Simulation summary

r²SCAN predicts that CaGdZn4 (Imm2) has a magnetization M of 0.00 μB per atom.

HSE06 gives In12Sb3AsO28 (C2/m) a calculated energy gap including spin-orbit interaction of 2.37 eV, a mass density of 7.19 g cm⁻³ and an energy relative to the most stable decomposition products of 58 meV/atom.

r²SCAN+rVV10 gives CdP2(100) (#33) a semi-local DFT electron affinity (EA) of 3.24 eV and a depth of the valence band maximum below the vacuum level in semilocal DFT of 4.82 eV.

r²SCAN+rVV10 predicts that MnGe2Se4 (C2/m) has an E_exf per unit area of 15.9 meV Å⁻² and an E_exf (no vdW term) of 3.91 meV Å⁻².

r²SCAN predicts that Zn3V3N (#227) has a magnetization M of 0.00 μB per atom.

r²SCAN predicts that Cr2B3(131) (#63) has a DFT-r2SCAN adsorption energy of atomic hydrogen of -0.63 eV, a DFT-r2SCAN adsorption energy of atomic chlorine of -1.44 eV and a r2SCAN-calculated ΔΔE_ads(H − Cl) of 0.81 eV.

r²SCAN+rVV10 predicts that BeZn2O3 (#9) has an atomic volume of 9.8 Å3/atom.

r²SCAN+rVV10 predicts that KFeH4P4O14 (P-1) has a K0 of 41 GPa.

r²SCAN+rVV10 gives CuY2Sb4 (#115) a calculated energy band gap of 0.00 eV.

r²SCAN gives a neutral O vacancy (VO) in 6H-Ir2ScBa3O9 a total magnetic moment difference (cell with one vacancy minus perfect cell) of 0.12 Bohr magnetons.

r²SCAN predicts that TiW8 (I4/mmm) has a G of 145 GPa and an elastic modulus of 373 GPa.

B3LYP gives CdZn15O16 (Cm) a calculated energy gap including spin-orbit interaction of 2.63 eV, a mass density of 5.60 g cm⁻³ and an energy relative to the most stable decomposition products of 6 meV/atom.

r²SCAN gives Cd2Si2As3P (#5) a mass density of 4.80 g cm⁻³, an energy relative to the most stable decomposition products of 3 meV/atom and a cohesive energy per atom of 3.16 eV per atom.

HSE06 predicts that GaKTe2 (#122) has a calculated energy band gap of 2.12 eV.

r²SCAN predicts that Ga16NiCo47 (#42) has a mass density of 8.96 g cm⁻³, an energy relative to the most stable decomposition products of 80 meV/atom, a cohesive energy per atom of 4.28 eV per atom and a total DOS at the Fermi energy of 0.87 per eV per atom.

r²SCAN gives the (321) surface of Nb3Si (I-4) a specific surface energy of 2.44 J/m2.